According to r2SCAN+rVV10, a surface Si atom (bonded to 3 O, and to C of the adsorbate; 1.0 Å below the adsorbate-free surface's top heavy atom) beside reacted CF2 (turned into CHF2O (with OH from the slab, on Si)) on α-quartz SiO2(0001) with 9.7 geminal silanols per nm² (coverage 0.70 per nm²) (remark: other products may be lower) has a shortest bond length Si-O of 1.61 Å, a longest bond length Si-O of 1.62 Å and a bond length Si-C (to the adsorbate) of 1.91 Å.

According to r2SCAN+rVV10, a Si atom (in C9H24NO3Si, which has no bond to the surface; bonded to 3 O and C) of reacted (3-aminopropyl)triethoxysilane (turned into C9H24NO3Si (with H from the slab, with no bond to the surface)) on Ru(0001) fully covered with fcc-site H (surface coverage 0.63 nm⁻²) (remark: other products may be lower) has a shortest bond length Si-O of 1.62 Å, a longest bond length Si-O of 1.65 Å, a bond length Si-C of 1.86 Å and a height above the adsorbate-free surface's top heavy atom of 4.9 Å.

At the r2SCAN+rVV10 level, a Si atom (in C8H11O2Si; bonded to 2 O and C, and to N of the surface) of the adsorbed product of the step N-H* + SiPh(OMe)3 → N-SiPh(OMe)2* + MeOH on β-Si3N4(0001) slab terminated by 6.0 NH2 and 6.0 NH per square nanometer of surface (surface coverage 0.67 nm⁻²) (remark: the product may have lower forms) shows a shortest bond length Si-O of 1.64 Å, a longest bond length Si-O of 1.65 Å, a bond length Si-C of 1.86 Å, a bond length Si-N (to the surface) of 1.70 Å and a height above the adsorbate-free surface's top heavy atom of 1.7 Å.

At the r2SCAN+rVV10 level, a Si atom (bonded to 4 O) of intact adsorbed Si(OEt)4 on bare α-Al2O3(0001) (coverage 0.73 per nm²) shows a shortest bond length Si-O of 1.61 Å, a longest bond length Si-O of 1.68 Å and a height above the adsorbate-free surface's top heavy atom of 3.4 Å.

At the r2SCAN+rVV10 level, a Si atom (in C5H13O2Si; bonded to 2 O and C, and to Si of the surface) of the adsorbed product of the step Si-H* + Si(nPr)(OMe)3 → Si-Si(nPr)(OMe)2* + MeOH on Si(100)-(2×1), with one H on each dimer atom (coverage 0.85 per nm²) (remark: the product may have lower forms) shows a shortest bond length Si-O of 1.64 Å, a longest bond length Si-O of 1.65 Å, a bond length Si-C of 1.86 Å, a bond length Si-Si (to the surface) of 2.36 Å and a height above the adsorbate-free surface's top heavy atom of 2.2 Å.